{"formula": "MnCr3(PO4)6", "sg": "P1", "xc": "r2SCAN+U shifted to the HSE06 gap", "theoretical offset of the absorption onset above the band gap [eV]": 0.01, "direct absorption edge (α = 10 μm⁻¹) [eV]": 1.18, "absorption coefficient at 589 nm from direct transitions [per μm]": 32, "ideal solar conversion efficiency of a 0.5 micron thick PV cell without phonon-assisted absorption [%]": 33.0}